| formula | space group | system | method | remark | result | measured |
|---|---|---|---|---|---|---|
| tetragonal calcium platinum silicide (CaPt$_3$Si) | I4mm, tetragonal | - | HISS | - | density of states within about 0.2 eV of the Fermi level 0.158 states/eV per atom | - |
| monoclinic intermetallic TaNbWRu$_3$ | Pm, monoclinic | - | r2SCAN | - | density of states within about 0.2 eV of the Fermi level 0.371 states/eV per atom; Drude plasma energy (mean over directions) 3.577 eV; resistivity times mean free path, ρλ (mean over directions) 20.16 10⁻¹⁶ Ω m² | - |
| CaLaPdAg | Amm2 | - | r2SCAN | - | density of states within about 0.2 eV of the Fermi level 0.681 states/eV per atom; mean Fermi velocity 4.153 10⁵ m/s; Drude plasma energy (mean over directions) 3.816 eV; resistivity times mean free path, ρλ (mean over directions) 16.59 10⁻¹⁶ Ω m² | - |
| TiAlC2 | P-6m2 | - | HSE06 | - | density of states within about 0.2 eV of the Fermi level 0.416 states/eV per atom; mean Fermi velocity 4.311 10⁵ m/s | - |
| cubic intermetallic TaNiCuZn | F-43m, cubic | - | r2SCAN-L | - | density of states within about 0.2 eV of the Fermi level 0.398 states/eV per atom; mean Fermi velocity 3.652 10⁵ m/s | - |
| Y2FeZnO6 | R-3 | on the lattice of La2FeZnO6 | r2SCAN | - | density of states within about 0.2 eV of the Fermi level 0.182 states/eV per atom; spin polarisation near the Fermi level 100 %; largest spin moment on one atom 3.491 μB | - |
| L12 TaRh$_3$ | - | +2.4% uniaxial strain along [001] | LDA | - | density of states within about 0.2 eV of the Fermi level 0.531 states/eV per atom; mean Fermi velocity 5.349 10⁵ m/s; energy relative to the unstrained cell 8.741 meV/atom; uniaxial stress, positive in tension 8.363 GPa | - |
| orthorhombic Y$_2$GeSi$_2$ | Immm, orthorhombic | - | r2SCAN | - | density of states within about 0.2 eV of the Fermi level 0.275 states/eV per atom; Drude plasma energy (mean over directions) 3.805 eV; resistivity times mean free path, ρλ (mean over directions) 25.03 10⁻¹⁶ Ω m² | - |
| rhombohedral intermetallic Zr$_2$Ir$_3$Cd$_2$ | R-3m, rhombohedral | -1.2% uniaxial strain along [1-100] | rMS-RPBEl | - | density of states within about 0.2 eV of the Fermi level 0.505 states/eV per atom | - |
| BaSrGa | F-43m | - | HISS | - | density of states within about 0.2 eV of the Fermi level 1.171 states/eV per atom; mean Fermi velocity 2.423 10⁵ m/s; shear modulus (Hill average) 9.31 GPa; Young's modulus (Hill average) 24.00 GPa; elastic constant C11 41.23 GPa; elastic constant C12 7.84 GPa | - |
| trigonal WTaSi$_2$C$_4$ | P3m1, trigonal | - | r2SCAN | - | density of states within about 0.2 eV of the Fermi level 0.327 states/eV per atom | - |
| tetragonal Pt$_5$SiAs | P4/mmm, tetragonal | - | HSE06 | - | density of states within about 0.2 eV of the Fermi level 0.370 states/eV per atom | - |
| CsAgAlF6 | C2 | - | PBEsol | - | density of states within about 0.2 eV of the Fermi level 0.670 states/eV per atom | - |
| LaScIr | P4/nmm | - | HSE12 | - | density of states within about 0.2 eV of the Fermi level 0.792 states/eV per atom | - |
| tetragonal intermetallic AgIr$_7$ | P4/mmm, tetragonal | -1.5% biaxial strain in the (110) plane | HSE06 | - | density of states within about 0.2 eV of the Fermi level 0.675 states/eV per atom; energy relative to the unstrained cell 11.45 meV/atom; mean in-plane stress, positive in tension -8.736 GPa | - |
| tetragonal yttrium bismuth oxide (Y$_2$BiO$_2$) | I4/mmm, tetragonal | +1.5% uniaxial strain along [100] | r2SCAN | - | density of states within about 0.2 eV of the Fermi level 0.119 states/eV per atom | - |
| ScAg4Al | F-43m | - | r2SCAN | doubtful | density of states within about 0.2 eV of the Fermi level 0.243 states/eV per atom | - |
| rhombohedral manganese sulfide (MnS$_2$) | R-3m, rhombohedral | - | optB86b-vdW | - | density of states within about 0.2 eV of the Fermi level 0.446 states/eV per atom; mean Fermi velocity 2.448 10⁵ m/s; spin polarisation near the Fermi level -13.66 %; largest spin moment on one atom 2.729 μB | MnS2 (pyrite, Pa-3): ordered moment 5 μB (for Mn) |
| tetragonal intermetallic HfTiMoAu | P4mm, tetragonal | - | LDA | doubtful | density of states within about 0.2 eV of the Fermi level 0.740 states/eV per atom | - |
| monoclinic intermetallic Ba$_2$AuIn$_3$ | Cm, monoclinic | at 8 GPa | MS0 | - | density of states within about 0.2 eV of the Fermi level 0.624 states/eV per atom | - |
| cubic intermetallic Li$_3$Ga | Fm-3m, cubic | on the lattice of Li3Au | rMS-RPBEl | - | density of states within about 0.2 eV of the Fermi level 0.385 states/eV per atom; mean Fermi velocity 8.354 10⁵ m/s | - |
| CrRh4 | I4/m | - | PBEsol | - | density of states within about 0.2 eV of the Fermi level 1.131 states/eV per atom; spin polarisation near the Fermi level 9.98 %; shear modulus (Hill average) 160.0 GPa; Young's modulus (Hill average) 398.4 GPa; elastic constant C11 452.1 GPa; elastic constant C12 146.7 GPa | - |
| Cu3Au-type PtNi$_3$ | - | +2% biaxial strain in the (110) plane, other dimensions held | AM05 | - | density of states within about 0.2 eV of the Fermi level 1.745 states/eV per atom; mean Fermi velocity 2.422 10⁵ m/s; spin polarisation near the Fermi level -67.32 %; largest spin moment on one atom 0.687 μB | - |
| tetragonal intermetallic PtNi$_4$ | I4/m, tetragonal | - | r2SCAN | - | density of states within about 0.2 eV of the Fermi level 1.163 states/eV per atom; spin polarisation near the Fermi level -73.95 %; largest spin moment on one atom 0.831 μB | - |